Computed values

## 1T-TiSe2 (space group P-3m1), sheet, 1 layer
rev-vdW-DF2 results
WF: 5.53 eV

## TlGaGe2Te2 (space group R3m, no. 160), two-dimensional (2D) nanosheet, 2L
PBE+D3(BJ) results
remark: doubtful
WF: 4.36 eV

## hcp Zn (space group P6_3/mmc, no. 194), (0001)-oriented surface, film thickness 7.4 Å
PBE+D3(BJ) results
WF: 4.33 eV
observed: work function = 4.26 eV ((0001) face, photoelectric)

## Mg-Zn compound Mg2Zn (space group C2/c, no. 15), (001)-oriented surface, film thickness 12.4 Å
DFT (PBE) results
WF: 3.82 eV